LDA (VWN) gives Al$_2$CoRu (P4/mmm) a density of electronic states g(E) within roughly 0.2 eV on either side of the Fermi level of 0.597 states/eV per atom and an average v$_F$ of 3.707 10⁵ m/s.